GGA-PBEsol predicts that the Mg5Zn4 (100) surface (I4/mmm, No. 139) (t_film = 4.4 Å) has a D(E) averaged from about 0.2 eV below to about 0.2 eV above E_F of 0.482 states/eV per atom.

rVV10 predicts that 1T-PdSe2 has a D(E) averaged from about 0.2 eV below to about 0.2 eV above E_F of 0.431 states/eV per atom and an average Fermi velocity of 5.280 10⁵ m/s.

HSE predicts that the Co2PdAl3 (110) surface (P4/mmm, No. 123) (t_film = 4.0 Å) has a D(E) averaged from about 0.2 eV below to about 0.2 eV above E_F of 0.231 states/eV per atom, a spin polarization P close to the Fermi level of 5.57 % and a maximum local spin moment of 1.787 μB.

r²SCAN gives a (10-10)-cut slab of CaLa2Te3 (slab thickness ca. 12 Å, Miller indices {211} referred to the underlying cubic lattice) a D(E) averaged from about 0.2 eV below to about 0.2 eV above E_F of 0.691 states/eV per atom.

r²SCAN+rVV10 predicts that the CoPt2Ni (110) surface (Pmm2, No. 25) (t_film = 6.5 Å) has a D(E) averaged from about 0.2 eV below to about 0.2 eV above E_F of 0.824 states/eV per atom and a maximum local spin moment of 2.212 μB.

GGA-PBEsol gives the Pt3Pd7 (100) surface (C2/m, No. 12) (t_film = 6.9 Å) (remark: doubtful) a D(E) averaged from about 0.2 eV below to about 0.2 eV above E_F of 1.990 states/eV per atom.

GGA-PBEsol predicts that BaNi3 (P63/mmc, No. 194) has a D(E) averaged from about 0.2 eV below to about 0.2 eV above E_F of 0.927 states/eV per atom, an isotropic shear modulus μ (Hill approximation) of 33.97 GPa, a Hill-averaged Young's modulus of 89.46 GPa, an elastic tensor component C11 of 207.4 GPa, an elastic tensor component C12 of 66.51 GPa and an elastic tensor component C13 of 21.36 GPa.

rVV10 gives a 2D sheet of HfSTe (P3m1, No. 156) (3-layer) a D(E) averaged from about 0.2 eV below to about 0.2 eV above E_F of 0.235 states/eV per atom.

GGA-PBEsol predicts that the (110) surface of V4MoPt5 (P4/mmm) (7.6 Å film) has a D(E) averaged from about 0.2 eV below to about 0.2 eV above E_F of 1.178 states/eV per atom.

GGA-PBEsol gives the (100) surface of Ag2CuSnTe4 (I-42m) (6.1 Å film) a D(E) averaged from about 0.2 eV below to about 0.2 eV above E_F of 0.585 states/eV per atom.

optB86b-vdW gives FrPbSb (C2/m, No. 12) a D(E) averaged from about 0.2 eV below to about 0.2 eV above E_F of 0.189 states/eV per atom.

GGA-PBEsol gives the (10-10) surface of Sc3Au2CuZn3 (P-62m) (18.2 Å film) a D(E) averaged from about 0.2 eV below to about 0.2 eV above E_F of 0.763 states/eV per atom.

v2-sregTM gives the ScHfZr2 (001) surface (Pnma, No. 62) (t_film = 12.8 Å) a D(E) averaged from about 0.2 eV below to about 0.2 eV above E_F of 1.056 states/eV per atom.

GGA-PBEsol gives the GaAlAs2 (100) surface (Imm2, No. 44) (t_film = 9.3 Å) (remark: doubtful) a D(E) averaged from about 0.2 eV below to about 0.2 eV above E_F of 0.172 states/eV per atom.

vdW-DF2 predicts that the ScTiNi (001) surface (Pnma, No. 62) (t_film = 7.3 Å) has a D(E) averaged from about 0.2 eV below to about 0.2 eV above E_F of 1.451 states/eV per atom.

GGA-PBEsol gives the Nb10Ge7 (11-20) surface (P-31m, No. 162) (t_film = 7.8 Å) a D(E) averaged from about 0.2 eV below to about 0.2 eV above E_F of 0.619 states/eV per atom.